r2SCAN on r2SCAN+rVV10 geometries gives a C atom (in C5MoO5; bonded to O and Mo, and to 3 Co of the surface; one of 2 alike) of reacted Mo(CO)6 (split into C5MoO5 (on Co) and CO (on Co)) on bare Co(0001) (coverage 1.19 per nm²) (remark: other products may be lower) a ground-state Bader charge of C of 0.41 e, a Bader charge of C with the core hole (hole charge included) of -0.29 e, an extra electrons in the adsorbate's Bader volumes with the core hole relative to the ground state (overestimate of charge transfer) of 1.16 and a CLS_max − CLS_min for C 1s over like atoms (initial state) of 0.11 eV.
PBEsol + dilute-defect thermodynamics gives a vacant aluminum site (Va_Al) in vanadium trialuminide (I4/mmm, #139) (D0_22 phase, 2-fold Wyckoff position with site symmetry 4/mmm) (remark: the same calculation in r2SCAN missed its lab check on diffusion in compounds) an E_f^eff (300 °C, stoichiometric) of 1.83 eV, an Arrhenius formation energy at 300 °C in Al-rich material (0.2 at.% excess Al) of 2.25 eV and an Arrhenius formation energy at 300 °C in V-rich material (0.2 at.% excess V) of 1.51 eV.
rev-vdW-DF2 gives H atom transfer from adsorbed CNH to the Al-terminated RuAl(100) surface, leaving CN* (remark: not checked against measurements) a reaction energy with each species adsorbed separately of -0.17 eV.
RPBE gives a three-coordinated Si dangling-bond site (all three neighbours O) near the interface of SiO2 on a Si(001) substrate, interface model 3 (3.6 Å into the amorphous SiO2 from interface 2, total charge 0, reaction: Si-H + HF → Si-F + H2) (remark: one path at one site in one model; not checked against measurements) a reaction energy ΔEr (EFS − EIS) of -0.86 eV.